Calculated properties

DFT (r2SCAN) run on MnV4Se8 (space group F-43m), for T = 300 K finished: third-order anharmonic force in classically sampled thermal configurations as a percent of the harmonic force = 17, four-phonon share of heat-carrying phonon scattering in per cent = 3, tunnelling contribution as a percentage of thermal conductivity = 2
DFT (r2SCAN) run on CoIn3 (space group P42/mnm), at 600 K finished: third-order anharmonic force in classically sampled thermal configurations as a percent of the harmonic force = 27, four-phonon share of heat-carrying phonon scattering in per cent = 20, tunnelling contribution as a percentage of thermal conductivity = 26
r2SCAN+rVV10 run on BaMnSe2 (space group P2_1/c), for T = 300 K finished: third-order anharmonic force in classically sampled thermal configurations as a percent of the harmonic force = 22, four-phonon share of heat-carrying phonon scattering in per cent = 7, tunnelling contribution as a percentage of thermal conductivity = 9
DFT (r2SCAN) run on MgZnS2 (space group P3m1), at 300 K finished: third-order anharmonic force in classically sampled thermal configurations as a percent of the harmonic force = 21, four-phonon share of heat-carrying phonon scattering in per cent = 10, tunnelling contribution as a percentage of thermal conductivity = 0.00
DFT (r2SCAN) run on CuSb3(PO4)6 (space group R3), for T = 300 K finished: third-order anharmonic force in classically sampled thermal configurations as a percent of the harmonic force = 13, four-phonon share of heat-carrying phonon scattering in per cent = 31, tunnelling contribution as a percentage of thermal conductivity = 28
r2SCAN+rVV10 run on Cd2As3I (space group C2/c), for T = 600 K finished: third-order anharmonic force in classically sampled thermal configurations as a percent of the harmonic force = 25, four-phonon share of heat-carrying phonon scattering in per cent = 26, tunnelling contribution as a percentage of thermal conductivity = 18
DFT (r2SCAN) run on Ba2H3I (space group P-3m1), for T = 300 K finished: third-order anharmonic force in classically sampled thermal configurations as a percent of the harmonic force = 21, four-phonon share of heat-carrying phonon scattering in per cent = 19, tunnelling contribution as a percentage of thermal conductivity = 7
DFT (r2SCAN) run on Y2TeO6 (space group P212121), at 300 K finished: third-order anharmonic force in classically sampled thermal configurations as a percent of the harmonic force = 13, four-phonon share of heat-carrying phonon scattering in per cent = 3, tunnelling contribution as a percentage of thermal conductivity = 8
DFT (r2SCAN) run on B-Nb2O5 (space group C2/c), at 300 K finished: third-order anharmonic force in classically sampled thermal configurations as a percent of the harmonic force = 14, four-phonon share of heat-carrying phonon scattering in per cent = 5, tunnelling contribution as a percentage of thermal conductivity = 8
DFT (r2SCAN) run on Ba3Cu2O4F2 (space group I4/mmm), for T = 300 K finished: third-order anharmonic force in classically sampled thermal configurations as a percent of the harmonic force = 19, four-phonon share of heat-carrying phonon scattering in per cent = 10, tunnelling contribution as a percentage of thermal conductivity = 7
r2SCAN+U run on Mg3Ni5O8 (space group R-3m), for T = 300 K finished: third-order anharmonic force in classically sampled thermal configurations as a percent of the harmonic force = 16, four-phonon share of heat-carrying phonon scattering in per cent = 4
r2SCAN+rVV10 run on Ge3SeS2 (space group P2_1/m), for T = 300 K finished: third-order anharmonic force in classically sampled thermal configurations as a percent of the harmonic force = 19, four-phonon share of heat-carrying phonon scattering in per cent = 16, tunnelling contribution as a percentage of thermal conductivity = 7
r2SCAN+rVV10 run on Ba2HgS3 (space group Pnma), for T = 300 K finished: third-order anharmonic force in classically sampled thermal configurations as a percent of the harmonic force = 24, four-phonon share of heat-carrying phonon scattering in per cent = 7, tunnelling contribution as a percentage of thermal conductivity = 11
DFT (r2SCAN) run on SrCa4S5 (space group C2/m), for T = 300 K finished: third-order anharmonic force in classically sampled thermal configurations as a percent of the harmonic force = 17, four-phonon share of heat-carrying phonon scattering in per cent = 11, tunnelling contribution as a percentage of thermal conductivity = 3
DFT (r2SCAN) run on BaBe2N2 (space group I4/mcm), at 600 K finished: third-order anharmonic force in classically sampled thermal configurations as a percent of the harmonic force = 20, four-phonon share of heat-carrying phonon scattering in per cent = 16, tunnelling contribution as a percentage of thermal conductivity = 7
DFT (r2SCAN) run on ferroelectric LiTaO3 (space group R3c), for T = 600 K finished: third-order anharmonic force in classically sampled thermal configurations as a percent of the harmonic force = 22, four-phonon share of heat-carrying phonon scattering in per cent = 14, tunnelling contribution as a percentage of thermal conductivity = 20
DFT (r2SCAN) run on ScVO4 (space group Cmcm), at 300 K finished: third-order anharmonic force in classically sampled thermal configurations as a percent of the harmonic force = 14, four-phonon share of heat-carrying phonon scattering in per cent = 7, tunnelling contribution as a percentage of thermal conductivity = 3
r2SCAN+rVV10 run on Ga2TeSeS (space group Cc), for T = 300 K finished: third-order anharmonic force in classically sampled thermal configurations as a percent of the harmonic force = 18, four-phonon share of heat-carrying phonon scattering in per cent = 13, tunnelling contribution as a percentage of thermal conductivity = 1
r2SCAN+rVV10 run on cristobalite-like GeSe2 (space group I-42d), at 600 K finished: third-order anharmonic force in classically sampled thermal configurations as a percent of the harmonic force = 24, four-phonon share of heat-carrying phonon scattering in per cent = 20, tunnelling contribution as a percentage of thermal conductivity = 6
r2SCAN+rVV10 run on Sr2ZnAs2 (space group Ibam), for T = 600 K finished: third-order anharmonic force in classically sampled thermal configurations as a percent of the harmonic force = 28, four-phonon share of heat-carrying phonon scattering in per cent = 11, tunnelling contribution as a percentage of thermal conductivity = 18
DFT (r2SCAN) run on BaB2C2 (space group I4/mcm), for T = 300 K finished: third-order anharmonic force in classically sampled thermal configurations as a percent of the harmonic force = 13, four-phonon share of heat-carrying phonon scattering in per cent = 11, tunnelling contribution as a percentage of thermal conductivity = 1
DFT (r2SCAN) run on A15 V3Ir, for T = 600 K finished: third-order anharmonic force in classically sampled thermal configurations as a percent of the harmonic force = 13, four-phonon share of heat-carrying phonon scattering in per cent = 7, tunnelling contribution as a percentage of thermal conductivity = 2
DFT (r2SCAN) run on LaNiSb (space group F-43m), at 300 K finished: third-order anharmonic force in classically sampled thermal configurations as a percent of the harmonic force = 15, four-phonon share of heat-carrying phonon scattering in per cent = 23, tunnelling contribution as a percentage of thermal conductivity = 12
DFT (r2SCAN) run on petedunnite (CaZnSi2O6), for T = 300 K finished: third-order anharmonic force in classically sampled thermal configurations as a percent of the harmonic force = 14, four-phonon share of heat-carrying phonon scattering in per cent = 9, tunnelling contribution as a percentage of thermal conductivity = 11
r2SCAN+rVV10 run on SrCaMgSbAs (space group Cmc2_1), for T = 300 K finished: third-order anharmonic force in classically sampled thermal configurations as a percent of the harmonic force = 18, four-phonon share of heat-carrying phonon scattering in per cent = 8, tunnelling contribution as a percentage of thermal conductivity = 4
DFT (r2SCAN) run on Sr2InNbO6 (space group P2_1/c), for T = 300 K finished: third-order anharmonic force in classically sampled thermal configurations as a percent of the harmonic force = 15, four-phonon share of heat-carrying phonon scattering in per cent = 10, tunnelling contribution as a percentage of thermal conductivity = 14
DFT (r2SCAN) run on WRh3 (space group P6_3/mmc), for T = 300 K finished: third-order anharmonic force in classically sampled thermal configurations as a percent of the harmonic force = 14, four-phonon share of heat-carrying phonon scattering in per cent = 10, tunnelling contribution as a percentage of thermal conductivity = 2
DFT (r2SCAN) run on ZnSn(BO3)2 (space group R-3), for T = 300 K finished: third-order anharmonic force in classically sampled thermal configurations as a percent of the harmonic force = 13, four-phonon share of heat-carrying phonon scattering in per cent = 6, tunnelling contribution as a percentage of thermal conductivity = 2
r2SCAN+rVV10 run on FrAuSiS3 (space group C2/m), for T = 600 K finished: third-order anharmonic force in classically sampled thermal configurations as a percent of the harmonic force = 26, four-phonon share of heat-carrying phonon scattering in per cent = 26, tunnelling contribution as a percentage of thermal conductivity = 28
r2SCAN+rVV10 run on Hg3ZnS4 (space group P-43m), for T = 300 K finished: third-order anharmonic force in classically sampled thermal configurations as a percent of the harmonic force = 25, four-phonon share of heat-carrying phonon scattering in per cent = 43, tunnelling contribution as a percentage of thermal conductivity = 28
r2SCAN+rVV10 run on BaSrSiS4 (space group P2_1/m), for T = 300 K finished: third-order anharmonic force in classically sampled thermal configurations as a percent of the harmonic force = 17, four-phonon share of heat-carrying phonon scattering in per cent = 31, tunnelling contribution as a percentage of thermal conductivity = 25
DFT (r2SCAN) run on Zr3Al4C6 (space group R-3m), for T = 600 K finished: third-order anharmonic force in classically sampled thermal configurations as a percent of the harmonic force = 17, four-phonon share of heat-carrying phonon scattering in per cent = 7, tunnelling contribution as a percentage of thermal conductivity = 4